Formula; Symmetry; System; Method; Result
demicheleite-(Cl) (BiSCl); Pnma; Pb substituting for Bi, 1 in 8; r²SCAN+D3(BJ); "cell length a 7.963 angstrom; b 4.010 angstrom; c 9.572 angstrom; average of the 5 shortest interatomic distances from the doping site 2.853 angstrom; per-atom volume change ΔV/V0 -0.957 %"
Cr1 In1 Pd6; Pmmm, #47; aluminum-on-indium substitution, 1 in 4; DFT (PBEsol); "cell length a 3.886 angstrom; b 3.894 angstrom; c 7.784 angstrom; average of the 12 shortest interatomic distances from the doping site 2.746 angstrom; per-atom volume change ΔV/V0 -1.109 %"
ordered Mg₀.₂Cd₀.₈Se; I4̄, #82; -; HSE06 hybrid DFT; "cell length a 9.652 angstrom; c 6.105 angstrom; crystal density 5.074 g cm⁻³; ⟨dNN⟩ 2.619 angstrom; minimum atomic pair distance r_min 2.581 angstrom"
Ge2 Pd3 Zr1; Pmc2₁, #26; bismuth-on-germanium substitution (next to 8 Pd and 1 Zr), 1 in 8; r2SCAN meta-GGA; "cell length a 3.757 angstrom; b 7.908 angstrom; c 6.872 angstrom; average of the 9 shortest interatomic distances from the doping site 2.899 angstrom; per-atom volume change ΔV/V0 3.285 %"